ωB97M-V//ωB97X-D3(BJ) gives the gas-phase dissociative electron attachment e⁻ + In(NEtMe)2 → In(NEtMe) + NEtMe⁻ (remark: not checked against measurements) a thermochemical threshold energy at 0 K of 0.06 eV.
ωB97M-V//ωB97X-D3(BJ) predicts that the gas-phase dissociative ionization e⁻ + AlH3(NEtMe2) → AlH3⁺ + NEtMe2 + 2 e⁻ (remark: not checked against measurements) has a thermochemical threshold energy at 0 K of 11.71 eV.